Calculated properties

At the DFT (r2SCAN) level, BeAg₂SnTe₃S [P1, no. 1] shows a formation enthalpy of -0.30 eV per atom.